Computed values

crystal  space group  method  bulk modulus B [GPa]
CdMgS2  P3m1  PET-OMAD-S (machine-learned potential)  57
ordered Al0.5In0.5N  R-3m  GGA-PBEsol  215